Computed values

When a Ga atom (bonded to 4 O at 1.80 to 1.89 Å) (the lower in coupling of 2 such) in amorphous In-Ga mixed oxide with a molar In-to-Ga ratio of 2:1 (defect-free, quenched sample 6) is calculated with HSE06 on r²SCAN geometries (remark: such values missed their lab check; a learned potential made the glass), the ⁷¹Ga quadrupolar coupling constant C_Q is 17.2 MHz.
We ran optB88-vdW//rev-vdW-DF2 on POF3* → PF2O* + F* on Rh(100) (remark: not checked against measurements) and found that its reaction energy with each species adsorbed separately is -0.76 eV.
We ran r²SCAN+rVV10 on a short-circuited metal-insulator-metal stack of Rh(110), tetragonal P42/nmc Hf0.5Zr0.5O2(100) and Rh(110) (8 cation planes thick, ordered alloy, clamped to the polar phase's lattice, pseudocubic indices, fourfold axis in the plane along the polar phase's long axis, fcc Rh strained to fit the film, abrupt single-domain model, at the narrower of its two interfaces) (remark: not checked against measurements; the film didn't stay uniform, so its phase and any polarization are only the starting ones; the film reconstructed here) and found that its areal number density of film Hf to electrode Rh contacts is 8.8 per nm², its length of the shortest contact between hafnium in the film and rhodium in the electrode is 3.00 Å and its interatomic distance averaged over Hf(film)···Rh(electrode) contacts is 3.35 Å.
We ran r²SCAN on interstitial O paired with W substituting for Mo in Mo (space group Im-3m) (108-site supercell, 4.85 Å apart, sharing 1 host neighbour, O beside 6 Mo) and found that its d_min(O-Mo) is 1.94 Å.
We ran r²SCAN+rVV10 on the reaction N-H* + SiH2(NMe2)2 → N-SiH2(NMe2)* + HNMe2 (first ligand exchange) on β-Si3N4(0001) surface with 6.0 NH2/nm² and 6.0 NH/nm² (1.50 nm² cell) (remark: not checked against measurements) and found that its adsorption energy prior to reaction (negative values indicate binding) is -0.56 eV, its ΔE from infinitely separated reactants to infinitely separated products is -0.34 eV, its net energy change from isolated reactants to isolated products at the most favorable site examined is -0.43 eV, its E(adsorbed products before desorption) − E(separated reactants) is -0.61 eV and its desorption energy of the gaseous byproduct is 0.26 eV.
When a Ga atom (bonded to 4 O; 3.81 Å from the defect) at an O vacancy (charge 0; the missing O was bonded to 2 In and 1 Ga; nearest metals Ga at 1.6 Å, In at 2.0 Å, In at 2.3 Å, In at 3.6 Å and In at 3.7 Å) in amorphous In-Ga mixed oxide with a molar In-to-Ga ratio of 1:1 is calculated with HSE06 on r²SCAN geometries (remark: such values missed their lab check; a learned potential made the glass; the sign means little, as η is near 1), the ⁷¹Ga quadrupolar coupling constant C_Q is -19.2 MHz.
When the aqueous oxidation of the Si-C bond of Si(OH)2F-CH3 (a cluster model of a low-k organosilicate) by peracetic acid (3 further explicit waters, etchant at 1 mol/L, multistep oxidation) is calculated with LC-ωPBE-D3(BJ)/SMD//B3LYP-D4 (remark: this method missed its lab check; the change with temperature is unreliable; B3LYP-D4 and ωB97M-V disagree, so the saddle may be misplaced), the log10(k_Eyring/s⁻¹) per bond at 80 °C with 1 mol/L etchant is -14.8.
When a surface Ta atom (bonded to 5 N, and to Cl of the adsorbate; 0.6 Å below the adsorbate-free surface's top heavy atom; one of 3 alike) beside reacted InCl3 (split into Cl2In (on Ta) and Cl (on Ta)) on bare cubic TaN(100), distorted (coverage 0.65 per nm²) is calculated with RPBE ΔSCF on r²SCAN+rVV10 geometries (remark: its lab check passed, but had no case like this; the thin slab distorts; the surface is metastable, as it has a lower form; the slab is probably too thin, so it may be 0.4 eV off; other products may be lower), the ΔEB(Ta 4f7/2) relative to the substrate line is 0.01 eV.
We ran RPBE//r²SCAN+rVV10 on the reaction Cr(CH3)* + F* + CH4(g) → Cr(CH3)2* + HF(g) at a top Cr atom (originally bonded to 5 F) on five-coordinate site of CrF3(01-12) (1.27 nm² cell) (remark: not checked against measurements; a state may be metastable; its electronic state is in doubt) and found that its ΔE of ligand uptake is 2.80 eV.
When O-vacancy-assisted migration of O-site S in zircon-type ZrSiO4 (path: the lowest for long-range travel, charge +2) is calculated with r²SCAN (remark: not checked against measurements), the Em(ΔV/V0 = -1.5%, hydrostatic strain) is 2.588 eV, the Em(ΔV/V0 = +1.5%, hydrostatic strain) is 2.396 eV, the diffusion barrier at -2% equibiaxial strain in the (001) plane is 2.480 eV, the diffusion barrier at +2% equibiaxial strain in the (001) plane is 2.438 eV, the Em under [100] uniaxial stress at -1% strain (most favourable orientation) is 2.388 eV and the Em under [100] uniaxial stress at +1% strain (most favourable orientation) is 2.389 eV.
We ran r²SCAN+rVV10 on a B atom (in BCl2; bonded to 2 Cl, and to N and Ti of the surface) of the adsorbed product of the step BCl3 → BCl2* + Cl* on bare TiN(100) (coverage 0.86 per nm²) (remark: the product may have lower forms) and found that its shortest B–Cl bond is 1.89 Å, its maximum bond distance r_max(B–Cl) is 1.90 Å, its d(B–N_surf) is 1.47 Å, its d(B–Ti_surf) is 2.28 Å and its height above the topmost non-hydrogen atom of the adsorbate-free surface is 1.4 Å.
We ran ωB97X-D3(BJ) on the gas-phase formation of HfBrI3 and HI from HfI4 and HBr by protonolysis and found that its r(Hf–Br) for the bond formed in the first product is 2.45 Å, its Mayer bond order of the first product's new hafnium–bromine bond is 1.19, its partial atomic charge (Hirshfeld) on Hf in product 1 is 0.42 e, its H-I bond length in the second product (bond formed by the reaction) is 1.61 Å and its MBO(H–I) for the new bond in the second product is 0.99.
We ran HSE06 on r²SCAN geometries on a Ga atom (neighbours O at 1.81, 1.83, 1.86 and 1.94 Å; nearest metal Zn at 3.17 Å; 5.26 Å from the defect) at an O vacancy holding one H (charge 0; as H on metal; the missing O was bonded to 1 Ga and 3 Zn; nearest metals Zn at 1.8 Å, Zn at 2.0 Å, Ga at 2.2 Å, Zn at 2.5 Å and Zn at 3.2 Å) in In-Ga-Zn oxide (amorphous, 1:3:6 metal atomic ratio) (remark: a learned potential made the glass; this form is never the stable one in HSE06) and found that its atomic s spin population ρs in the PAW sphere is 0.008 electrons, its on-site p spin magnetisation within the PAW radius is 0.010 electrons and its d-projected spin population within the atomic PAW sphere is 0.002 electrons.
We ran r²SCAN on La at the Zr position neighboring Y at the Zr position in ordered Hf0.5Zr0.5O2 (space group Pc) (polar orthorhombic phase, Hf and Zr in alternate (001) planes, charge 0) and found that its average net Bader charge of 2 oxygen atoms at a distance of 3.2 Å from the defect centre is -1.35 e, its Bader charge of one O atom 3.6 Å from the defect center is -1.34 e, its Bader charge of one O atom 3.9 Å from the defect center is -1.36 e, its average net Bader charge of 2 oxygen atoms at a distance of 4.0 Å from the defect centre is -1.34 e, its average net Bader charge of 2 oxygen atoms at a distance of 4.2 Å from the defect centre is -1.32 e and its Bader charge of one Hf atom 4.7 Å from the defect center is 2.65 e.
We ran RPBE on r²SCAN geometries on Ir migration by the vacancy mechanism in VN (space group P-6m2) (on N's site, paired with a vacancy of N) (remark: not checked against measurements; may not be converged with the cell's size; the host rearranges differently round the pair and the lone vacancy) and found that its Eb(solute–vacancy), with Eb > 0 for attraction is 1.37 eV.
We ran r²SCAN+rVV10//rev-vdW-DF2 on solid W(C5H5)(allyl)(CO)2 (molecular crystal, space group P21/c, 8 formula units per primitive cell, hypothetical packing copied from the Cr analogue, an ordered model of a disordered crystal) (remark: the same calculation in rev-vdW-DF2 missed its lab check on differences between like compounds) and found that its static sublimation energy without vibrational contributions is 105.3 kJ mol⁻¹ and its estimated sublimation enthalpy ΔH_sub at 298 K (static ΔE_sub − 2RT) is 100.3 kJ mol⁻¹.
When the band of the bend of OH bonded to three La (mixed with the bend of OH bonded to Hf and two La; the 3rd highest in wavenumber of 4 such; 6 modes per cell) at the reacting site before the step O-H* + O-HfCl3* → (O)2HfCl2* + HCl (earlier: HfCl4 binds at O-H and loses Cl as HCl) on hexagonal La2O3(0001) hydroxylated to 10.0 OH groups per nm² (1.2 nm² cell) is calculated with rev-vdW-DF2 (remark: not checked against measurements; one of several forms of this termination), the IR intensity per cell with the field normal to the surface is 8.0 km/mol.
When As at the Si position neighboring Ga at the Si position in low quartz (SiO2) (in its lowest form at each charge) is calculated with HSE06 (remark: the supercell may bias an open shell's anisotropy; not checked against measurements), the change in formation energy per unit tensile biaxial strain in the (001) plane for charge state +1 with the Fermi level at the valence band maximum is 14 meV/%, the lowest slope of formation energy vs. tensile strain among defect orientations, uniaxial stress along [100], charge +1, Fermi level at the valence band maximum is -5 meV/% and the max. dE_f/dε over orientations (uniaxial stress ∥ [100], tensile ε > 0, q = +1, EF = E_VBM) is 25 meV/%.
We ran transition-state theory with Eckart tunneling on ωB97M-V//ωB97X-D3(BJ) on the gas-phase formation of SiHF2CH3 and CH4 from SiHF(CH3)2 and HF by protonolysis (remark: this method missed its lab check on rates) and found that its log10 k at 100 °C (high-pressure limit, k in cm³ molecule⁻¹ s⁻¹) is -30.4, its log10 k at 200 °C (high-pressure limit, k in cm³ molecule⁻¹ s⁻¹) is -26.8, its log10 k at 300 °C (high-pressure limit, k in cm³ molecule⁻¹ s⁻¹) is -24.5 and its log10 k at 400 °C (high-pressure limit, k in cm³ molecule⁻¹ s⁻¹) is -22.8.
We ran r²SCAN+rVV10 on one N2 molecule in GeSe2 in the amorphous state (remark: not checked against measurements; a learned potential made the glass; in some cells counted from a lower form of the glass) and found that its energy of solution at the energetically preferred site (w.r.t. the free gas, negative means bound, median of 5 model cells) is -0.20 eV and its zero-point-corrected solution energy at the lowest-energy site (gas-phase reference, negative when bound, median over 5 cells) is -0.17 eV.
When Re at the Ni position in Ni2Si (space group Pnma) (the lowest of the inequivalent sites) is calculated with PBEsol on r²SCAN geometries (remark: not checked against measurements), the defect formation energy of dissolved Re, chemical potentials fixed by bulk Re and bulk Ni is 1.16 eV.
We ran DD-PBE0 on HSE06 geometries on Mg on Al's site next to interstitial H in θ-Al2O3 (space group C2/m) (charge -1, spin 1/2, on the Al site with 6 O at a mean 1.93 Å, about C1 symmetry, nucleus: H with 1 O at 1.43 Å, part of the defect and with the most spin) (remark: this charge is never the stable one) and found that its isotropic ¹H HFCC a_iso is 789 MHz, its ¹H dipolar hyperfine coupling T (A∥ = a_iso + 2T) is 12.4 MHz and its site spin magnetisation (Voronoi-cell integration) is 0.505 electrons.
When a single Cu adatom on bare C54-TiSi2(001) is calculated with r²SCAN+rVV10 (remark: this method missed its lab check on metal adatoms; a lower site may have been missed; the adatom is metastable, as it's lower once it enters or rearranges the surface; the thin slab distorts; the surface is metastable, as it has a lower form), the adatom adsorption energy, E_ads = E(slab+atom) − E(slab) − E(atom) is -4.383 eV.
We ran RPBE on r²SCAN geometries on K diffusion by exchange with a vacancy in IrAl (space group Pm-3m) (on Ir's site, paired with a vacancy of Ir) (remark: not checked against measurements; an upper bound; activation energies built on it missed their lab check) and found that its barrier to long-range 3D migration is 4.19 eV and its highest saddle-point energy for solute jumps, relative to the most stable solute–vacancy pair is 0.87 eV.